Computed values

Within LDA on r²SCAN+rVV10 geometries, a freestanding (111) film of cubic-phase CeO2 (fluorite, space group Fm-3m) with a thickness of 5 cation layers (3 HCl adsorbed on each surface per 51 Å² cell) (remark: not checked against measurements; sensitive to the arrangement of H) is found to have a magnitude of the vacuum-level offset between the two faces of 0.00 eV. Within r²SCAN on r²SCAN+rVV10 geometries, a cubic ZnO (100) slab model (rock salt, Fm-3m, 8 cation layers, no substrate) (2 by 2 cell, each surface having taken up 2 H2O for every 36 Å²) (remark: not checked against measurements; sensitive to the arrangement of H) is found to have a magnitude of the vacuum-level offset between the two faces of 0.02 eV. a T-phase (P42/nmc) Hf0.5Zr0.5O2 (112) film with 8 layers of metal ions and vacuum on both sides (indexed using lattice parameters 3.6, 3.6 and 5.2 Å, Hf planes alternating with Zr planes, 3 additional peroxidic O per 37 Å² on each of the two surfaces) was studied in PBEsol on r²SCAN+rVV10 geometries (remark: not checked against measurements), where its magnitude of the vacuum-level offset between the two faces equals 0.16 eV.